According to LAK with a full core hole on r2SCAN geometries, an O atom (of a hydroxyl; neighbours Ga at 1.89 Å (which has 4 O), In at 2.35 Å (6 O), Zn at 2.38 Å (5 O); H at 0.970 Å; 0.97 Å from the defect) at interstitial H (charge +1; as a hydroxyl; nearest metals Ga at 2.4 Å, In at 2.7 Å, Ga at 3.0 Å, Zn at 3.1 Å and Ga at 3.4 Å) in amorphous 1:4:1 indium-gallium-zinc oxide (remark: such values missed their lab check; a learned potential made the glass) has a shift of the onset of the O K-edge absorption (relative to the same atom without the defect) of 2.17 eV and a shift of the centroid of the O K-edge absorption (relative to the same atom without the defect) of 0.87 eV. At the B3LYP-D4/C-PCM level, the aqueous-phase TS2 for Zr-O bond dissociation of the Zr silicate cluster ZrF3-OSi(OH)3 by H3PO4 (3 further explicit waters, etchant at 1 mol/L, a path on which the metal first binds the new group; at this point: H transfer) shows a Zr-O distance (bond to the leaving group) of 2.230 Å and a magnitude of the imaginary frequency of 728 cm-1. According to r²SCAN, an O atom (bonded to 2 In and 1 Ga; 2.29 Å from the defect) at interstitial H (charge -1; as H on metal; nearest metals In at 1.8 Å, In at 2.0 Å, Ga at 2.8 Å, Ga at 2.8 Å and In at 3.2 Å) in amorphous In-Ga-O with In:Ga = 1:5 (remark: not checked against measurements; a learned potential made the glass; usually not the lowest form at this charge; includes a lasting rearrangement of the glass; without the cell's charged background, about 0.2 eV higher per unit of positive charge; with the core hole its sign may differ) has an initial-state O 1s binding-energy shift (relative to its element's mean in the defect-free film) of -0.23 eV and an initial-state O 1s binding-energy shift (relative to the same atom without the defect) of -0.19 eV. At the r2SCAN molecular dynamics level, the recoil ejection of Cl from the surface of H-terminated Si(111) (one H per surface Si) after addition of 3.5 HCl per nm² (PKA: outermost Cl with 1 Cl–Si bond to the surface, E_PKA = 4.271 eV, direction: outward normal, cell: 1.15 nm², temperature: 0 K, one trajectory) shows an angle of its flight from the normal (as the Cl3Si comes clear) of 26 degrees, a kinetic energy of its lateral motion (as the Cl3Si comes clear) of 0.04 eV, a kinetic energy of its rotation and vibration (as the Cl3Si comes clear) of 0.52 eV, a kinetic energy of the slab (as the Cl3Si comes clear) of 0.16 eV and a largest displacement in the slab (as the Cl3Si comes clear) of 0.40 Å. At the HSE level, the Ge_Zr-Sc_Zr associate in monoclinic ZrO2 (space group P2_1/c, monoclinic) (charge 0, spin 1/2, about C1 symmetry, nucleus: Zr with 7 O at 2.08 to 2.22 Å, 3.17 Å from the atom with the most spin) (remark: a lower, rearranged state exists; the isotropic part lacks core polarization) shows an axial ⁹¹Zr hyperfine coupling b (A∥ = a + 2b) of 0.25 MHz. At the HSE level, Mo_i in hexagonal GaN (charge +1, spin 1/2, about C3v symmetry, nucleus: Ga with 4 N at 1.93 to 1.95 Å, 3.78 Å from the atom with the most spin, mean of 3 alike) (remark: the sign means little, as η is near 1) shows a quadrupole coupling eQVzz/h of ⁶⁹Ga of 2.31 MHz and a field-gradient asymmetry η of 0.99. At the RPBE//rev-vdW-DF2 level, the elementary step HCOOH(ad) → CHOH(ad) + O(ad) on acac-modified Mo(321) (ligand density 1.8 nm⁻²) (1.67 nm² cell, acac: acetylacetonate) (remark: the layer has a lower arrangement that the search missed; any barrier to entering the layer is left out) shows an energy of the transition state relative to the gas-phase reactant of 0.12 eV. At the r2SCAN on HSE06 geometries level, Ga on Al's site next to interstitial H in alpha-Al2O3 (space group R-3c) (charge 0, spin 1/2, about C3 symmetry, nucleus: Ga with 1 H at 1.86 Å and 6 O at 1.93 to 2.05 Å, part of the defect, 1.86 Å from the atom with the most spin) (remark: this charge is never the stable one) shows a quadrupole coupling eQVzz/h of ⁶⁹Ga of 0.38 MHz and a net spin on the atom (in its Voronoi cell) of 0.004 electrons.